## CH₂CCH(ads) on NiSi(111) with Ni/Si termination
rev-vdW-DF2 results
shortest bond from adsorbate C to surface Si: 1.88 Å
shortest bond from adsorbate C to surface Ni: 2.21 Å
longest C-H bond length within the adsorbate: 1.10 Å
longest C-C bond length within the adsorbate: 1.52 Å

## adsorbed CH₂CHCHC on Si-terminated tetragonal WSi₂(112)
rev-vdW-DF2 results
remark: the surface itself rearranges
shortest bond from adsorbate C to surface Si: 1.88 Å
shortest bond from adsorbate C to surface W: 2.24 Å
longest C-C bond length within the adsorbate: 1.51 Å
longest C-H bond length within the adsorbate: 1.11 Å

## cyclic C(CH₂)CHCHCHCH adsorbed on the Si-terminated HfSi(210) surface (lattice parameters b < c < a)
rev-vdW-DF2 results
shortest bond from adsorbate C to surface Si: 1.96 Å
shortest bond from adsorbate C to surface Hf: 2.49 Å
longest C-C bond length within the adsorbate: 1.49 Å

## ring-C6 adsorbed on Si-terminated tetragonal MoSi2(112), ring-C6: a ring of bare carbon atoms
rev-vdW-DF2 results
remark: a pose that displaces a surface atom is lower
shortest bond from adsorbate C to surface Si: 1.83 Å
shortest bond from adsorbate C to surface Mo: 2.32 Å
longest C-C bond length within the adsorbate: 1.42 Å

## acetone adsorbed on bare CoSi2(111), ending in a Si-Co-Si trilayer, molecularly adsorbed at 0.91 per nm²
r2SCAN+rVV10 results
remark: a bond of the surface opens
shortest bond from adsorbate C to surface Si: 1.95 Å
shortest bond from adsorbate O to surface Si: 1.67 Å
largest change in C-O bond length on adsorption: 0.253 Å

## atomic C adsorbed on Si-terminated IrSi(011) (axes b < a < c)
rev-vdW-DF2 results
shortest bond from adsorbate C to surface Si: 1.85 Å
shortest bond from adsorbate C to surface Ir: 2.17 Å

## CHCCHCHCHC adsorbed on Ru/Si-terminated CsCl-type RuSi(110)
rev-vdW-DF2 results
shortest bond from adsorbate C to surface Si: 1.82 Å
shortest bond from adsorbate C to surface Ru: 2.06 Å
longest C-C bond length within the adsorbate: 1.44 Å

## ring-closed CH₂CH₂CH₂CH₂CH₂CH adsorbed on the silicon-terminated (110) face of Mo₃Si
rev-vdW-DF2 results
shortest bond from adsorbate C to surface Si: 1.96 Å
longest C-C bond length within the adsorbate: 1.54 Å

## Si-terminated TiSi(210) slab with HCN adsorbed (bulk axes b < c < a)
rev-vdW-DF2 results
shortest bond from adsorbate C to surface Si: 1.99 Å
shortest bond from adsorbate C to surface Ti: 2.18 Å
shortest bond from adsorbate N to surface Si: 1.76 Å
shortest bond from adsorbate N to surface Ti: 2.11 Å
C-H bond length within the adsorbate: 1.10 Å
C-N bond length within the adsorbate: 1.37 Å

## cyclo[CH(SiI₃)CHCHCHCH] adsorbed on the Si-terminated (011) surface of MnP-type RhSi (b < a < c)
rev-vdW-DF2 results
shortest bond from adsorbate C to surface Si: 1.93 Å
shortest bond from adsorbate C to surface Rh: 2.53 Å
longest I-Si bond length within the adsorbate: 2.52 Å
Si-C bond length within the adsorbate: 1.86 Å
longest C-C bond length within the adsorbate: 1.56 Å

## C₂H₂ on the bare p(2×2)-reconstructed Si(100) surface with buckled dimers, molecularly adsorbed at 0.85 per nm²
r2SCAN+rVV10 results
shortest bond from adsorbate C to surface Si: 1.89 Å
largest change in C-C bond length on adsorption: 0.153 Å
largest change in C-H bond length on adsorption: 0.027 Å

## C2 surface species on ScSi(010) with Sc and Si in the topmost layer (axis lengths c < a < b)
rev-vdW-DF2 results
shortest bond from adsorbate C to surface Si: 2.01 Å
shortest bond from adsorbate C to surface Sc: 2.20 Å
C-C bond length within the adsorbate: 1.33 Å

## CH₂N(CH₂)CHC adsorbed on Ni-terminated δ-Ni₂Si(100) (axes b < a < c)
rev-vdW-DF2 results
shortest bond from adsorbate C to surface Si: 1.79 Å
shortest bond from adsorbate C to surface Ni: 1.92 Å
C-C bond length within the adsorbate: 1.36 Å
longest C-N bond length within the adsorbate: 1.42 Å

## adsorbed CHOH on Si-terminated C54-TiSi₂(111)
rev-vdW-DF2 results
shortest bond from adsorbate C to surface Si: 1.82 Å
shortest bond from adsorbate C to surface Ti: 2.25 Å
shortest bond from adsorbate O to surface Ti: 2.27 Å
C-H bond length within the adsorbate: 1.09 Å
C-O bond length within the adsorbate: 1.42 Å
O-H bond length within the adsorbate: 0.98 Å

## atomic C adsorbed on Si-terminated ZrSi2(021) (axes c < a < b)
rev-vdW-DF2 results
shortest bond from adsorbate C to surface Si: 1.79 Å
shortest bond from adsorbate C to surface Zr: 2.35 Å

## CH(ads) on CoSi(100) with Co/Si termination
rev-vdW-DF2 results
shortest bond from adsorbate C to surface Si: 1.82 Å
shortest bond from adsorbate C to surface Co: 2.14 Å
C-H bond length within the adsorbate: 1.09 Å

## CH3N(CH2)CCH2 adsorbed on Si-terminated NiSi2(111)
rev-vdW-DF2 results
shortest bond from adsorbate C to surface Si: 1.89 Å
shortest bond from adsorbate C to surface Ni: 2.08 Å
C-C bond length within the adsorbate: 1.53 Å
longest C-N bond length within the adsorbate: 1.46 Å

## adsorbed CH₃CC on Si-terminated Mo₅Si₃(110)
rev-vdW-DF2 results
shortest bond from adsorbate C to surface Si: 1.82 Å
shortest bond from adsorbate C to surface Mo: 2.27 Å
longest C-C bond length within the adsorbate: 1.48 Å
C-H bond length within the adsorbate: 1.10 Å